Crystal; Space group; Functional; Energy of formation [eV/atom]
Mo3Tc2Si3; Fmmm; r2SCAN meta-GGA; -0.4
Y2SeI2; No. 164; r²SCAN+rVV10; -1.8